{"compound": "Mo2W3Nb", "space_group": "P4/mmm", "system": "hafnium substituting for tungsten (next to 8 W), 1 in 12", "method": "DFT-LDA", "density of states within about 0.4 eV of the Fermi energy [states/eV per atom]": 0.476}
{"compound": "SrMg5In2", "space_group": "Immm", "method": "DFT (PBEsol)", "remark": "doubtful: it relaxed to a cell whose proportions differ from the given one's by over 8%", "density of states within about 0.4 eV of the Fermi energy [states/eV per atom]": 0.401}
{"compound": "Co5Ru3Si8", "space_group": "R3", "system": "iridium substituting for cobalt (next to 7 Si), 1 in 10", "method": "DFT (PBEsol)", "remark": "doubtful: the average over energy may be far from the value at the Fermi level itself, and can even change the other way", "density of states within about 0.4 eV of the Fermi energy [states/eV per atom]": 0.577}
{"compound": "Y4CuSn8", "space_group": "Pmm2", "method": "HSE12s", "remark": "doubtful", "density of states within about 0.4 eV of the Fermi energy [states/eV per atom]": 0.303}
{"compound": "ScTe (11-20)", "space_group": "P6_3/mmc", "system": "10.2 Å film", "method": "HSE06 hybrid DFT", "density of states within about 0.4 eV of the Fermi energy [states/eV per atom]": 0.574}
{"compound": "Au2In2BiSb", "space_group": "P-4m2", "system": "neutral In vacancy (site 1 of 2), 24-atom cell", "method": "DFT (PBEsol)", "density of states within about 0.4 eV of the Fermi energy [states/eV per atom]": 0.420}
{"compound": "SnZr4Se5Te5", "space_group": "P3m1", "system": "antimony substituting for tellurium (site 5 of 5), 1 in 15", "method": "DFT-LDA", "density of states within about 0.4 eV of the Fermi energy [states/eV per atom]": 0.318}
{"compound": "Y2CuSe", "space_group": "R-3m", "system": "neutral Cu-on-Y antisite, 28-atom cell", "method": "DFT-LDA", "density of states within about 0.4 eV of the Fermi energy [states/eV per atom]": 0.729}
{"compound": "Ge2SbS3", "space_group": "P-1", "method": "BEEF-vdW", "density of states within about 0.4 eV of the Fermi energy [states/eV per atom]": 0.194}
{"compound": "Ga2Ti3N", "space_group": "P4_132", "system": "neutral titanium vacancy defect, 24-atom cell", "method": "HSE06 hybrid DFT", "density of states within about 0.4 eV of the Fermi energy [states/eV per atom]": 0.394}
{"compound": "Ni6CoFe", "space_group": "Cmcm", "method": "HISS", "remark": "doubtful: the run may have ended in a false, metastable or unconverged electronic or spin state", "density of states within about 0.4 eV of the Fermi energy [states/eV per atom]": 0.214, "electron spin polarization in an energy window around EF [%]": -8.56}
{"compound": "GaNiAg2F8", "space_group": "Cmmm", "system": "cadmium substituting for silver, 1 in 4", "method": "DFT-LDA", "density of states within about 0.4 eV of the Fermi energy [states/eV per atom]": 0.480, "electron spin polarization in an energy window around EF [%]": -27.35, "net magnetic moment of the simulation cell (spin only) [μ_B]": 3.823, "largest single-site spin moment (m_max) [μ_B]": 1.697}
{"compound": "Y3SeS2", "space_group": "P-3m1", "system": "neutral Y vacancy (next to 3 S and 3 Se), 24-atom cell", "method": "LAK", "density of states within about 0.4 eV of the Fermi energy [states/eV per atom]": 0.376}
{"compound": "fluorite-type In2Pt", "system": "copper substituting for indium, 1 in 16", "method": "HSE06 hybrid DFT", "density of states within about 0.4 eV of the Fermi energy [states/eV per atom]": 0.339}
{"compound": "MnV15", "space_group": "Cmmm", "system": "tungsten substituting for vanadium (site 1 of 7), 1 in 30", "method": "r2SCAN+rVV10", "density of states within about 0.4 eV of the Fermi energy [states/eV per atom]": 1.388}
{"compound": "VMoNb2S8", "space_group": "Imm2", "method": "DFT-LDA", "density of states within about 0.4 eV of the Fermi energy [states/eV per atom]": 0.626}
{"compound": "Ta3Li2N5", "space_group": "C2/m", "method": "HSE06 hybrid DFT", "density of states within about 0.4 eV of the Fermi energy [states/eV per atom]": 0.118}
{"compound": "TiHf3Se6Te2", "space_group": "P2/m", "method": "HSE06+D3(BJ)", "density of states within about 0.4 eV of the Fermi energy [states/eV per atom]": 0.151}
{"compound": "FeIr3", "space_group": "P4/mmm", "system": "Cd substituting for Ir (site 1 of 2), 1 in 24", "method": "r2SCAN meta-GGA", "density of states within about 0.4 eV of the Fermi energy [states/eV per atom]": 0.876, "net magnetic moment of the simulation cell (spin only) [μ_B]": 0.001, "largest single-site spin moment (m_max) [μ_B]": 3.137}
{"compound": "Ir6FeW", "space_group": "P4/mmm", "system": "silver substituting for iridium (site 2 of 2), 1 in 24", "method": "DFT (PBEsol)", "density of states within about 0.4 eV of the Fermi energy [states/eV per atom]": 0.703, "net magnetic moment of the simulation cell (spin only) [μ_B]": 0.000, "largest single-site spin moment (m_max) [μ_B]": 2.987}
{"compound": "Ag3Zr2", "space_group": "I4/mmm", "system": "vanadium substituting for zirconium, 1 in 10", "method": "DFT (PBEsol)", "density of states within about 0.4 eV of the Fermi energy [states/eV per atom]": 0.552, "electron spin polarization in an energy window around EF [%]": 9.53, "net magnetic moment of the simulation cell (spin only) [μ_B]": 0.644, "largest single-site spin moment (m_max) [μ_B]": 1.098}
{"compound": "ordered Ge0.5Si4.5C", "space_group": "Pmm2", "system": "neutral silicon vacancy defect (site 6 of 9), 48-atom cell", "method": "GFN1-xTB (tight binding)", "density of states within about 0.4 eV of the Fermi energy [states/eV per atom]": 0.168}
{"compound": "Fe13Ge3", "space_group": "Pm-3m", "system": "platinum substituting for iron (site 1 of 4), 1 in 26", "method": "DFT (PBEsol)", "density of states within about 0.4 eV of the Fermi energy [states/eV per atom]": 0.987, "electron spin polarization in an energy window around EF [%]": -5.72, "net magnetic moment of the simulation cell (spin only) [μ_B]": 47.48, "largest single-site spin moment (m_max) [μ_B]": 2.475}
{"compound": "D022 Pd3Ta", "system": "arsenic substituting for tantalum, 1 in 9", "method": "HSE06 hybrid DFT", "density of states within about 0.4 eV of the Fermi energy [states/eV per atom]": 0.286}